Calculated properties

- amorphous InGaZnO4 (cooled at 270 K/ps), Zn atom (neighbours O at 1.93, 2.00 and 2.04 Å; H at 1.69 Å; nearest metal Zn at 2.83 Å; 1.64 Å from the defect) at an O vacancy holding one H (charge +1; as H on metal; the missing O was bonded to 1 In, 1 Ga and 2 Zn; nearest metals Zn at 1.6 Å, In at 2.2 Å, Zn at 2.6 Å, Ga at 3.1 Å and In at 3.4 Å): r²SCAN ΔSCF (remark: not checked against measurements; a learned potential made the glass; includes a lasting rearrangement of the glass; without the cell's charged background, about 0.2 eV higher per unit of positive charge) XPS chemical shift ΔE_b of the Zn 2p level relative to its mean in the defect-free film 0.08 eV
- α-cristobalite SiO2(101) with 4.9 single silanols per nm², Mo atom (in C2H5Cl3Mo; bonded to C and 3 Cl, and to O of the surface) of the adsorbed product of the step O-MoCl4* + BEt3 → O-MoEtCl3* + BEt2Cl (earlier: MoCl5 binds at O-H and loses Cl as HCl), coverage 0.61 per nm²: r²SCAN on r²SCAN+rVV10 geometries (remark: the product may have lower forms) Bader atomic charge q(Mo) in the electronic ground state 2.06 e, Bader charge of Mo with the core hole (hole charge included) 1.75 e, local spin moment m_s(Mo) in the ground state 0.86 μ_B, local spin moment of Mo in the presence of the core hole 0.80 μ_B, number of electrons gained by the adsorbate on core-hole formation from Bader analysis, which overestimates the charge transfer 0.32
- an isolated pair of neutral C and Co atoms, lowest electronic state found, head-on collision, by centre-of-mass energy: scalar-relativistic ωB97M-V (remark: not checked against measurements) distance of closest approach at 1000 eV 0.3382 angstrom, distance of closest approach at 3000 eV 0.2097 angstrom
- (0001) face of beta-Si3N4 carrying 6.0 NH2 and 6.0 NH groups per square nanometer, etch step (*N)2(*NH)Si(OH) + HF(g) + H2O(g) → (*N)2SiF(OH)···*NH2 + H2O(g) (HF adding across the Si-N back bond (to *NH), with H2O as the proton's relay), 1.50 nm² supercell: RPBE//r²SCAN+rVV10 (remark: r2SCAN+rVV10 missed its lab check on barriers; a better way to the gas may need less) overall E_a (max. rise from any state to a later one, incl. desorption) 1.82 eV